Computed values

Zr10Al6O [P-31m], neutral Zr vacancy (site 3 of 3), 34-atom cell / DFT (r2SCAN) / density of states N(E) averaged over approximately E$_{F}$ ± 0.4 eV 0.819 states/eV per atom
FeTi [Pm-3m] / DFT (PBEsol) / density of states N(E) averaged over approximately E$_{F}$ ± 0.4 eV 0.394 states/eV per atom